| Formula | Space group | Theory | Magnetic moment [μ_B/atom] |
|---|---|---|---|
| Cs2NaMoF6 | Fm-3m | DFT (r2SCAN) | 0.0 |
| cesium manganese telluride Cs3Mn6Te8 | No. 5 | DFT (PBE) | 0.5 |
| LaBr2F | No. 194 | DFT (r2SCAN) | 0.0 |
| cesium thallium bromide Cs3TlBr6 | No. 167 | r2SCAN+rVV10 | 0.0 |
| Ca4SbPO | No. 107 | r2SCAN+rVV10 | 0.0 |
| Mn3SbN | Pm-3m | DFT (PBE) | 0.5 |
| barium cobalt oxide BaCo3O4 | No. 10 | r2SCAN+U | 0.0 |
| protactinium nickel germanide PaNiGe | No. 62 | DFT (r2SCAN) | 0.3 |
| potassium cobalt manganese fluoride KCoMnF7 | No. 74 | r2SCAN+U | 0.6 |
| vacancy-ordered double perovskite Rb2ZrCl6 | - | DFT (PBE) | 0.0 |
| Na3LiCl4 | Pm-3m | DFT (r2SCAN) | 0.0 |
| NaNbOBr4 | P1 | r2SCAN+rVV10 | 0.0 |